DFT results

indium zinc oxide (amorphous, 1 In per 5 Zn), Zn atom (bonded to 3 O; to 4 O without the defect; 2.58 Å from the defect) at an O vacancy with one H 3.5 Å away (charge -1; as H on metal; the missing O was bonded to 1 In and 3 Zn; the metals nearest to the vacant site are In at 1.6 Å, Zn at 1.9 Å, Zn at 2.6 Å, Zn at 2.6 Å and Zn at 3.0 Å) by r²SCAN (remark: such values missed their lab check; a learned potential made the glass; metals trap two of the electrons, and in HSE06 such forms are almost never as stable as charge +1; includes a lasting rearrangement of the glass) → zinc-67 quadrupolar coupling C_Q 53.9 MHz, asymmetry parameter η of the electric field gradient tensor 0.23
amorphous Ga-Zn oxide (Ga:Zn = 1:5), Zn atom (bonded to 4 O; 3.79 Å from the defect) at interstitial H (charge -1; as H on metal; nearest metals Zn at 1.6 Å, Ga at 2.6 Å, Zn at 2.7 Å, Zn at 3.0 Å and Ga at 3.0 Å) by HSE06 on r²SCAN geometries (remark: such values missed their lab check; a learned potential made the glass; usually not the lowest form at this charge; includes a lasting rearrangement of the glass) → zinc-67 quadrupolar coupling C_Q 10.9 MHz
gallium zinc oxide (amorphous, 1 Ga per 2 Zn), Zn atom (bonded to 4 O and 1 H; to 4 O without the defect; 1.97 Å from the defect) at interstitial H (charge -1; as H on metal; nearest metals Zn at 1.6 Å, Zn at 1.7 Å, Zn at 2.0 Å, Zn at 2.7 Å and Zn at 3.4 Å) by LAK on r²SCAN geometries (remark: such values missed their lab check; a learned potential made the glass; usually not the lowest form at this charge) → zinc-67 quadrupolar coupling C_Q 19.9 MHz